crystal, case, method, remark, result
V_As near the interface of coherently strained Al0.25Ga0.75As on GaAs(001), "9.2 Å from the interface 1 plane, in GaAs, coordinated to 4 Ga", HISS, one site in one model; the defect moves or rebonds away from this site; not converged with the cell's size; the same calculation in HSE06 missed its lab check, transition level above valence band of GaAs (-1/-3) 1.04 eV
interstitial H near the interface of Al2O3 on As-terminated GaAs(001), "2.4 Å into the GaAs from interface 2, the lower As-terminated (001) face of GaAs against Al2O3, bonded to 1 As at charge +1, bonded to 1 Ga at charge -1", HSE, one site in one model; one charge is only metastable; its depth differs with its charge; this method missed its lab check, transition level above valence band of GaAs (+1/0) 2.14 eV; transition level below conduction band of GaAs (+1/0) -0.89 eV; transition level above valence band of amorphous Al2O3 (+1/0) 5.80 eV; transition level below conduction band of amorphous Al2O3 (+1/0) -0.36 eV